When Mn₂PtPdNi₄ [Pmmm] is calculated with r2SCAN, the net moment is 1.4 μB per atom.
We ran Stillinger-Weber (force field) on Zn₂SeTe [Cm] and found that its volume is 26 Å³ per atom.